First-principles data

1. Al<sub>7</sub>Cu<sub>16</sub>Zr<sub>6</sub> (space group Fm-3m): r²SCAN+rVV10 work of adhesion to the MgO(001) surface from r2SCAN with the rVV10 van der Waals correction 1.47 J/m2, wetting ratio W<sub>ad</sub>/2γ with MgO(001) (r²SCAN+rVV10) 0.34
2. Li2ScZn4 (space group I4/mmm): r²SCAN+rVV10 work of adhesion to the MgO(001) surface from r2SCAN with the rVV10 van der Waals correction 0.89 J/m2, wetting ratio W<sub>ad</sub>/2γ with MgO(001) (r²SCAN+rVV10) 0.37
3. ZrRh<sub>2</sub>Si (space group Cmcm): r²SCAN+rVV10 work of adhesion to the MgO(001) surface from r2SCAN with the rVV10 van der Waals correction 1.24 J/m2, r2SCAN+rVV10 interface energy with MgO(001) 2.53 J/m2, wetting ratio W<sub>ad</sub>/2γ with MgO(001) (r²SCAN+rVV10) 0.25
4. Ti<sub>2</sub>C (dititanium carbide) (space group P4<sub>2</sub>/mnm), partner: MgO(001), face: (1 1 1): r²SCAN+rVV10 work of adhesion to the MgO(001) surface from r2SCAN with the rVV10 van der Waals correction 1.91 J/m2
5. Mn<sub>5</sub>B<sub>3</sub> (space group I4/mcm): r²SCAN+rVV10 work of adhesion to the MgO(001) surface from r2SCAN with the rVV10 van der Waals correction 0.76 J/m2, wetting ratio W<sub>ad</sub>/2γ with MgO(001) (r²SCAN+rVV10) 0.12
6. Sn<sub>2</sub>NiLi<sub>2</sub> (space group I4<sub>1</sub>/amd): r²SCAN+rVV10 work of adhesion to the MgO(001) surface from r2SCAN with the rVV10 van der Waals correction 0.76 J/m2
7. Ca2LaAu3 (space group Cmmm): r²SCAN+rVV10 work of adhesion to the MgO(001) surface from r2SCAN with the rVV10 van der Waals correction 0.67 J/m2
8. Zr2SnC MAX phase (space group P63/mmc): r²SCAN+rVV10 work of adhesion to the MgO(001) surface from r2SCAN with the rVV10 van der Waals correction 1.18 J/m2, wetting ratio W<sub>ad</sub>/2γ with MgO(001) (r²SCAN+rVV10) 0.27
9. Ga<sub>4</sub>V<sub>2</sub>Sc (space group I4/mmm): r²SCAN+rVV10 work of adhesion to the MgO(001) surface from r2SCAN with the rVV10 van der Waals correction 0.94 J/m2
10. CuTa<sub>2</sub> (space group I4/mcm): r²SCAN+rVV10 work of adhesion to the MgO(001) surface from r2SCAN with the rVV10 van der Waals correction 1.62 J/m2
11. Hf<sub>2</sub>C (space group P4<sub>2</sub>/mnm): r²SCAN+rVV10 work of adhesion to the MgO(001) surface from r2SCAN with the rVV10 van der Waals correction 0.98 J/m2, wetting ratio W<sub>ad</sub>/2γ with MgO(001) (r²SCAN+rVV10) 0.21
12. V<sub>5</sub>Se<sub>8</sub> (space group C2/m): r²SCAN+rVV10 work of adhesion to the MgO(001) surface from r2SCAN with the rVV10 van der Waals correction 0.53 J/m2, r2SCAN+rVV10 interface energy with MgO(001) 1.29 J/m2, wetting ratio W<sub>ad</sub>/2γ with MgO(001) (r²SCAN+rVV10) 0.48
13. Zn<sub>3</sub>MoZr<sub>4</sub> (space group Im-3m), partner: MgO(001): r²SCAN+rVV10 work of adhesion to the MgO(001) surface from r2SCAN with the rVV10 van der Waals correction 1.01 J/m2, wetting ratio W<sub>ad</sub>/2γ with MgO(001) (r²SCAN+rVV10) 0.23
14. ZnYGe (space group P6<sub>3</sub>/mmc): r²SCAN+rVV10 work of adhesion to the MgO(001) surface from r2SCAN with the rVV10 van der Waals correction 0.83 J/m2, wetting ratio W<sub>ad</sub>/2γ with MgO(001) (r²SCAN+rVV10) 0.28
15. SnNi<sub>2</sub>Mg (space group Fm-3m), partner: MgO(001), face: (1 1 0): r²SCAN+rVV10 work of adhesion to the MgO(001) surface from r2SCAN with the rVV10 van der Waals correction 0.66 J/m2, wetting ratio W<sub>ad</sub>/2γ with MgO(001) (r²SCAN+rVV10) 0.24, r2SCAN+rVV10 interface energy with MgO(001) 1.96 J/m2
16. Th<sub>3</sub>Ge<sub>2</sub> (space group P4/mbm), partner: MgO(001), face: (0 0 1): r²SCAN+rVV10 work of adhesion to the MgO(001) surface from r2SCAN with the rVV10 van der Waals correction 0.74 J/m2
17. Hf<sub>5</sub>Al<sub>2</sub>N<sub>3</sub> (space group R-3m): r²SCAN+rVV10 work of adhesion to the MgO(001) surface from r2SCAN with the rVV10 van der Waals correction 0.83 J/m2, r2SCAN+rVV10 interface energy with MgO(001) 2.47 J/m2, wetting ratio W<sub>ad</sub>/2γ with MgO(001) (r²SCAN+rVV10) 0.20
18. Sc5GeTe4 (space group I4/m): r²SCAN+rVV10 work of adhesion to the MgO(001) surface from r2SCAN with the rVV10 van der Waals correction 0.53 J/m2, r2SCAN+rVV10 interface energy with MgO(001) 1.33 J/m2, wetting ratio W<sub>ad</sub>/2γ with MgO(001) (r²SCAN+rVV10) 0.45
19. Mo<sub>3</sub>Y<sub>2</sub>Si<sub>4</sub> (space group P2<sub>1</sub>/c): r²SCAN+rVV10 work of adhesion to the MgO(001) surface from r2SCAN with the rVV10 van der Waals correction 1.01 J/m2
20. Zn<sub>4</sub>CaLi<sub>2</sub> (space group I4/mmm): r²SCAN+rVV10 work of adhesion to the MgO(001) surface from r2SCAN with the rVV10 van der Waals correction 0.69 J/m2
21. Nb3Te4 (space group P63/m), partner: MgO(001): r²SCAN+rVV10 work of adhesion to the MgO(001) surface from r2SCAN with the rVV10 van der Waals correction 0.73 J/m2, wetting ratio W<sub>ad</sub>/2γ with MgO(001) (r²SCAN+rVV10) 0.56
22. Al2 Bi1 Sb1 (space group I-42d, no. 122): r²SCAN+rVV10 work of adhesion to the MgO(001) surface from r2SCAN with the rVV10 van der Waals correction 0.26 J/m2, r2SCAN+rVV10 interface energy with MgO(001) 1.67 J/m2, wetting ratio W<sub>ad</sub>/2γ with MgO(001) (r²SCAN+rVV10) 0.20
23. TaAs (tantalum arsenide) (space group I4<sub>1</sub>md): r²SCAN+rVV10 work of adhesion to the MgO(001) surface from r2SCAN with the rVV10 van der Waals correction 0.82 J/m2, wetting ratio W<sub>ad</sub>/2γ with MgO(001) (r²SCAN+rVV10) 0.17
24. NiYSi (space group Pnma): r²SCAN+rVV10 work of adhesion to the MgO(001) surface from r2SCAN with the rVV10 van der Waals correction 0.71 J/m2, r2SCAN+rVV10 interface energy with MgO(001) 1.90 J/m2, wetting ratio W<sub>ad</sub>/2γ with MgO(001) (r²SCAN+rVV10) 0.26
25. HfTaSe4 (space group P3m1), partner: MgO(001): r²SCAN+rVV10 work of adhesion to the MgO(001) surface from r2SCAN with the rVV10 van der Waals correction 0.43 J/m2
26. Ni<sub>7</sub>Co<sub>4</sub>Fe (space group P-1): r²SCAN+rVV10 work of adhesion to the MgO(001) surface from r2SCAN with the rVV10 van der Waals correction 1.78 J/m2, wetting ratio W<sub>ad</sub>/2γ with MgO(001) (r²SCAN+rVV10) 0.29
27. Bi<sub>3</sub>CuTi<sub>5</sub> (space group P6<sub>3</sub>/mcm), partner: MgO(001): r²SCAN+rVV10 work of adhesion to the MgO(001) surface from r2SCAN with the rVV10 van der Waals correction 0.35 J/m2, wetting ratio W<sub>ad</sub>/2γ with MgO(001) (r²SCAN+rVV10) 0.15, r2SCAN+rVV10 interface energy with MgO(001) 2.11 J/m2
28. CoCr<sub>5</sub>V<sub>6</sub> (space group Immm), partner: MgO(001), face: (0 1 0): r²SCAN+rVV10 work of adhesion to the MgO(001) surface from r2SCAN with the rVV10 van der Waals correction 2.38 J/m2, wetting ratio W<sub>ad</sub>/2γ with MgO(001) (r²SCAN+rVV10) 0.40
29. ThGe<sub>2</sub> (thorium digermanide) (space group Cmcm): r²SCAN+rVV10 work of adhesion to the MgO(001) surface from r2SCAN with the rVV10 van der Waals correction 0.66 J/m2, r2SCAN+rVV10 interface energy with MgO(001) 1.82 J/m2, wetting ratio W<sub>ad</sub>/2γ with MgO(001) (r²SCAN+rVV10) 0.27
30. Sn<sub>2</sub>Zn<sub>2</sub>As<sub>3</sub>N (space group C2), partner: MgO(001), face: (1 0 0): r²SCAN+rVV10 work of adhesion to the MgO(001) surface from r2SCAN with the rVV10 van der Waals correction 0.25 J/m2
31. AlB2-type vanadium diboride: r²SCAN+rVV10 work of adhesion to the MgO(001) surface from r2SCAN with the rVV10 van der Waals correction 2.04 J/m2, wetting ratio W<sub>ad</sub>/2γ with MgO(001) (r²SCAN+rVV10) 0.31
32. NiCo<sub>3</sub> (space group P6<sub>3</sub>/mmc): r²SCAN+rVV10 work of adhesion to the MgO(001) surface from r2SCAN with the rVV10 van der Waals correction 1.99 J/m2, wetting ratio W<sub>ad</sub>/2γ with MgO(001) (r²SCAN+rVV10) 0.33